r2SCAN+rVV10 gives orthorhombic GeMn5Si2 [Cmcm] a shear modulus of elasticity of 83 GPa and a Young's modulus of 210 GPa. r2SCAN+rVV10 gives AuSn3Se2 [P-3m1] an average volume per atom of 25 Å3/atom. r2SCAN+rVV10 predicts that the (331) cubic double perovskite Ba2O6WZn surface has a surface energy γ of 1.3 J/m2. r²SCAN predicts that tetragonal Al3FeSc4 [P4/mmm] has a shear modulus of elasticity of 34 GPa and a Young's modulus of 89 GPa.